Simulation summary

* TaNbCN (P3m1, #156), O(N) center (site 3 of 3), 1 in 12: TM (remark: doubtful: it includes the strain energy of another functional's geometry) substitution energy -1.17 eV
* HfRhAs (Pnma, #62), Si(As) center, 1 in 8: HSE06 hybrid DFT substitution energy -0.14 eV
* Sc4ZrN4 (I4/m, #87), Bi(Sc) center, 1 in 16: PET-MAD-S 1.6 (machine-learned potential) substitution energy 6.26 eV
* Mg5Ni (P-62m, #189), Pt(Ni) center, 1 in 6: PET-OMat-S (machine-learned potential) substitution energy -1.94 eV
* SrIrZnSn (R3m, #160), In(Sn) center, 1 in 8: r2SCAN meta-GGA substitution energy 0.32 eV
* AgCu2Al4 (I4mm, #107), Mn(Cu) center (next to 8 Al and 4 Cu), 1 in 10: DFT (PBEsol) substitution energy 0.11 eV
* W2MoS4Se2 (P-6m2), Cr substituting for Mo, 1 in 4: MACE-MPA-0+D3(BJ) (machine-learned potential) substitution energy 1.10 eV
* La3Cu3Bi4 (I-43d), As substituting for Bi, 1 in 16: HSE06 hybrid DFT substitution energy -0.30 eV
* tin(II) oxalate (C2/c, #15), B(C) center, 1 in 12: PET-OMat-S (machine-learned potential) (remark: doubtful: it includes the strain energy of another functional's geometry) substitution energy -0.79 eV
* RuCo2Ni2Al5 (Cm, #8), Rh(Co) center (14-fold site), 1 in 6: PET-OMat-S (machine-learned potential) substitution energy -0.92 eV
* BaMg2Ag2Ga2 (R-3m), Zn substituting for Ga, 1 in 8: DFT (PBEsol) substitution energy 0.40 eV
* AuAgS4 (P2/c, #13), Se(S) center (site 1 of 2), 1 in 16: r2SCAN+D3(BJ) (remark: doubtful: it includes the strain energy of another functional's geometry) substitution energy 0.12 eV
* Pt3NiSe8 (R-3m, #166), Co(Pt) center, 1 in 12: r2SCAN+rVV10 substitution energy 0.36 eV
* ScIn2AlO6 (C2/m, #12), N(O) center (3-fold site), 1 in 24: r2SCAN meta-GGA substitution energy 4.70 eV
* geikielite (MgTiO3) (R-3), Ca substituting for Mg, 1 in 14: r2SCAN meta-GGA substitution energy -0.33 eV
* Nb4RhPt3 (P4/mmm, #123), Ti(Nb) center (next to 4 Nb and 8 Pt), 1 in 16: HSE06 hybrid DFT (remark: doubtful) substitution energy -0.40 eV